| Formula | Symmetry | System | Method | Remark | Overall energy of reaction per atom etched [eV] |
|---|---|---|---|---|---|
| SnF4(001) facet | - | reaction Sn* + 4 F* + 4 Sn(acac)2(g) → Sn vacancy + Sn(acac)4(g) + 4 SnF(acac)(g) at a top Sn atom (originally bonded to 6 F), A = 1.65 nm² per surface cell | HSE06-D3(BJ)//r²SCAN+rVV10 | r2SCAN+rVV10 missed its lab check on which materials etch | 3.61 |
| bulk crystalline CuCl2 | C2/m | etch reaction CuCl2(s) + NH3(g) → CuCl2(NH3)(g) | HSE06-D3(BJ)//r²SCAN+rVV10 | only r2SCAN+rVV10 has a lab check's verdict | 0.73 |